DFT results

Compound; Symmetry; System; Functional; Remark; Result
LaCuSi; P63/mmc; r2SCAN structure; HSE06 hybrid DFT; -; mean Fermi velocity vF 5.25 ×10⁵ m/s
clean Rh(111); -; "B atom (in BCl2; bonded to 2 Cl, and to 2 Rh of the surface) of reacted BCl3 (split into BCl2 (on Rh) and Cl (on Rh)), coverage 1.01 per nm²"; r²SCAN ΔSCF on r²SCAN+rVV10 geometries; "its lab check passed, but had no case like this; other products may be lower"; B 1s XPS peak position on a Fermi-referenced binding-energy scale calibrated with one measured line 189.87 eV